Simulation summary

At the HSE06 on r2SCAN geometries level, an In atom (neighbours O at 2.03, 2.03, 2.09 and 2.41 Å; nearest metal In at 2.83 Å; 3.02 Å from the defect) at an O vacancy holding one H (charge 0; as H on metal; the missing O was bonded to 1 In, 1 Ga and 1 Zn; nearest metals Zn at 1.4 Å, Ga at 2.0 Å, In at 3.0 Å, In at 3.2 Å and Ga at 3.3 Å) in amorphous InGaZnO4 (cooled at 270 K/ps) (remark: not checked against measurements; a learned potential made the glass; it may ionize in a larger cell; this method's Ga and In couplings were 30 to 70% too small in two measured radicals; the isotropic part lacks core polarization; this form is never the stable one in HSE06) shows an isotropic hyperfine interaction with the indium-115 nucleus of 1371 MHz, an A_min(¹¹⁵In) (hyperfine principal value of smallest magnitude) of 1312 MHz, a ¹¹⁵In hyperfine coupling tensor principal component (intermediate in magnitude) of 1319 MHz and a principal ¹¹⁵In hyperfine coupling constant of greatest magnitude of 1481 MHz.
According to HSE06, a substitutional Ta impurity at the Hf site in o-HfO₂ in Pca2₁ (net spin 1 μB at charge 0 and 2 μB at charge -1) has a mass-weighted displacement ΔQ between charge states 0 and -1 of 1.50 amu^½ Å and a largest single-atom relaxation between charge states 0 and -1 of 0.13 angstrom.